[r2SCAN] orthorhombic La3IrAg [#62], Mössbauer signal from 193Ir nuclei: quadrupole splitting (Ir) = 5.96 mm/s, field gradient Vzz (Ir) = 38.5 ×10²¹ V/m², field gradient's asymmetry (Ir) = 0.15
[r2SCAN] tetragonal Ni2Ir [#139], Mössbauer signal from 193Ir nuclei: quadrupole splitting (Ir) = 0.54 mm/s, field gradient Vzz (Ir) = 3.52 ×10²¹ V/m², field gradient's asymmetry (Ir) = 0.00
[r2SCAN+rVV10] CaYAuTe3 [Pnma], 197Au Mössbauer spectrum: quadrupole splitting (Au) = 0.74 mm/s, field gradient Vzz (Au) = 6.68 ×10²¹ V/m², field gradient's asymmetry (Au) = 0.54
[r2SCAN] tetragonal Mg2IrIn [#119], Mössbauer signal from 193Ir nuclei: quadrupole splitting (Ir) = -1.48 mm/s, field gradient Vzz (Ir) = -9.62 ×10²¹ V/m², field gradient's asymmetry (Ir) = 0.00
[r2SCAN] tetragonal Nb3Au [#123], Mössbauer signal from 197Au nuclei: quadrupole splitting (Au) = -1.93 mm/s, field gradient Vzz (Au) = -18.2 ×10²¹ V/m², field gradient's asymmetry (Au) = 0.00
[r2SCAN] monoclinic Y2Pd3Au2 [#12], Mössbauer signal from 197Au nuclei: quadrupole splitting (Au) = -1.07 mm/s, field gradient Vzz (Au) = -9.75 ×10²¹ V/m², field gradient's asymmetry (Au) = 0.48
[r2SCAN] Sc3IrAu2 [P4/mmm], 193Ir Mössbauer spectrum: quadrupole splitting (Ir) = -0.61 mm/s, field gradient Vzz (Ir) = -3.95 ×10²¹ V/m², field gradient's asymmetry (Ir) = 0.00
[r2SCAN] Ba2RhIrGa6 [C2/m], 193Ir Mössbauer spectrum: quadrupole splitting (Ir) = -1.65 mm/s, field gradient Vzz (Ir) = -9.94 ×10²¹ V/m², field gradient's asymmetry (Ir) = 0.69
[r2SCAN] monoclinic Mg6IrPt5 [#10], Mössbauer signal from 193Ir nuclei: quadrupole splitting (Ir) = 2.42 mm/s, field gradient Vzz (Ir) = 15.6 ×10²¹ V/m², field gradient's asymmetry (Ir) = 0.23
[r2SCAN] monoclinic Li4CoIrO6 [#5], Mössbauer signal from 193Ir nuclei: quadrupole splitting (Ir) = 3.81 mm/s, field gradient Vzz (Ir) = 24.4 ×10²¹ V/m², field gradient's asymmetry (Ir) = 0.31
[r2SCAN] orthorhombic Ca4AuSn8 [#25], Mössbauer signal from 197Au nuclei: quadrupole splitting (Au) = -0.36 mm/s, field gradient Vzz (Au) = -3.34 ×10²¹ V/m², field gradient's asymmetry (Au) = 0.26
[r2SCAN+rVV10] FrAg2AuS2 [C2/m], 197Au Mössbauer spectrum: quadrupole splitting (Au) = -5.33 mm/s, field gradient Vzz (Au) = -50.2 ×10²¹ V/m², field gradient's asymmetry (Au) = 0.07
[r2SCAN] Ti3Mo2Ir [Cmmm], 193Ir Mössbauer spectrum: quadrupole splitting (Ir) = 3.01 mm/s, field gradient Vzz (Ir) = 19.4 ×10²¹ V/m², field gradient's asymmetry (Ir) = 0.20
[r2SCAN] monoclinic Ba2Pd6AuGe [#12], Mössbauer signal from 197Au nuclei: quadrupole splitting (Au) = -4.01 mm/s, field gradient Vzz (Au) = -37.4 ×10²¹ V/m², field gradient's asymmetry (Au) = 0.24
[r2SCAN] tetragonal BaCa2Au2 [#139], Mössbauer signal from 197Au nuclei: quadrupole splitting (Au) = -2.11 mm/s, field gradient Vzz (Au) = -19.9 ×10²¹ V/m², field gradient's asymmetry (Au) = 0.00
[r2SCAN] rhombohedral La6RhIrIn2 [#148], Mössbauer signal from 193Ir nuclei: quadrupole splitting (Ir) = 0.94 mm/s, field gradient Vzz (Ir) = 6.11 ×10²¹ V/m², field gradient's asymmetry (Ir) = 0.00
[r2SCAN] Ba4IrAu [I4/mcm], 197Au Mössbauer spectrum: quadrupole splitting (Au) = -0.10 mm/s, field gradient Vzz (Au) = -0.92 ×10²¹ V/m², field gradient's asymmetry (Au) = 0.00
[r2SCAN] tetragonal Sr5Ag2Au [#140], Mössbauer signal from 197Au nuclei: quadrupole splitting (Au) = -1.52 mm/s, field gradient Vzz (Au) = -14.3 ×10²¹ V/m², field gradient's asymmetry (Au) = 0.00
[r2SCAN+rVV10] triclinic C14H15F6IrO [#2], Mössbauer signal from 193Ir nuclei: quadrupole splitting (Ir) = -3.26 mm/s, field gradient Vzz (Ir) = -21.0 ×10²¹ V/m², field gradient's asymmetry (Ir) = 0.18
[r2SCAN] CoIr [C2/m], 193Ir Mössbauer spectrum: quadrupole splitting (Ir) = -0.18 mm/s, field gradient Vzz (Ir) = -1.19 ×10²¹ V/m², field gradient's asymmetry (Ir) = 0.23
[r2SCAN] orthorhombic Ba3Au2Sn7 [#65], Mössbauer signal from 197Au nuclei: quadrupole splitting (Au) = 0.33 mm/s, field gradient Vzz (Au) = 3.05 ×10²¹ V/m², field gradient's asymmetry (Au) = 0.30
[r2SCAN] KIr(PO4)2 [C2/m], 193Ir Mössbauer spectrum: quadrupole splitting (Ir) = -5.24 mm/s, field gradient Vzz (Ir) = -32.6 ×10²¹ V/m², field gradient's asymmetry (Ir) = 0.51
[r2SCAN] PdIrSbO6 [P-31c], 193Ir Mössbauer spectrum: quadrupole splitting (Ir) = 0.51 mm/s, field gradient Vzz (Ir) = 3.31 ×10²¹ V/m², field gradient's asymmetry (Ir) = 0.00
[r2SCAN] orthorhombic Li6AuCd5 [#71], Mössbauer signal from 197Au nuclei: quadrupole splitting (Au) = 0.15 mm/s